Calculated properties

PBEsol run on BPtRh2Sc [P4/mmm, no. 123] finished: volume per atom = 14 Å3/atom
TM run on KNb2O6Rb [I4mm, no. 107] finished: volume per atom = 13 Å3/atom
PET-OMat-S (machine-learned potential) run on Ir2Mo2RhRu3 [Amm2, no. 38] finished: volume per atom = 14 Å3/atom
WC run on Ag2K2S4Ti [C222, no. 21] finished: volume per atom = 24 Å3/atom